PBEsol + a wind-force scattering model gives the jump of one host Hf atom into a neighboring Hf vacancy in HfAl (space group Cmcm, No. 63) (migration path of 4.12 Å, initial-to-final site vector (0, -0.33, 0.5) in crystal coordinates) (remark: the same calculation in r2SCAN missed its lab check; its sign is often wrong in transition metals) an electron-wind coefficient K = Z*$_{wind}$ ρ for current along the jump (negative for a push along the electron flow) of -226 μΩ·cm.
PBEsol + Landauer transport predicts that the D513 Ni2Al3(11-20) / 7 atomic planes of Ta-terminated rock-salt TaN(111) / D513 Ni2Al3(11-20) junction (ordered bottom → top, 4:16:4 lateral supercell, strained ≤2.1%, close-packed directions in parallel) (remark: the same calculation in r2SCAN missed its lab check on sharp joins of pure metals; an idealized interface) has a Sharvin-corrected specific resistance of 3.42 fΩ m², a mean electron reflection probability of 66.9 % and a Landauer–Büttiker conductance per unit area of 0.1955 ×10¹⁵ S/m².